CaZrSiF₂(112̄0) (P3m1, #156) by r2SCAN → ionization energy 4.76 eV